DFT results

formula; symmetry; case; theory; remark; surface energy [J/m2]
Co1 Pt2 Zr1; I4/mmm, tetragonal; (100) surface plane, d_slab = 5.8 Å; r²SCAN; -; 2.35
GaAl4P2As3; Imm2; (100) surface, 5.9 Å film; HSE06; -; 0.90
As1 C2 Hf4 Sb1; P-6m2, hexagonal; (11-20) surface plane, d_slab = 8.4 Å; r²SCAN; -; 1.95
Cs2 Ni1 Pt2 Se4; Fmmm, orthorhombic; (110) surface plane, d_slab = 5.7 Å; r²SCAN+rVV10; -; 0.87
Mo1 V2; I4/mmm, tetragonal; (110) surface plane, d_slab = 6.4 Å; mBEEF; doubtful: it includes the strain energy of another functional's geometry; 2.77
As1 Hg1 Sb1 Sr2; Cmc21, orthorhombic; (110) surface plane, d_slab = 8.8 Å; PBEsol; -; 0.75
Ga3 Ir1 La1; I4mm, tetragonal; (100) surface plane, d_slab = 4.3 Å; SCAN+rVV10; doubtful: it includes the strain energy of another functional's geometry; 1.39
rock-salt ScAs; -; (001) surface plane, d_slab = 13.5 Å; LDA; doubtful: it includes the strain energy of another functional's geometry; 0.91
orthorhombic PdSn; -; (110) surface plane, d_slab = 5.0 Å; r²SCAN; -; 1.00
SrPtGe; P213; (001) surface, 13.2 Å film; r²SCAN+D3(BJ)+SOC; -; 1.32
scheelite-type CaMoO4; I41/a, tetragonal; (001) surface plane, d_slab = 8.5 Å; WC; doubtful: it includes the strain energy of another functional's geometry; 0.45
Cu3 S2 Tl1; C2/m, monoclinic; (110) surface plane, d_slab = 10.9 Å; PET-MAD-S 1.6 (machine-learned potential); -; 0.37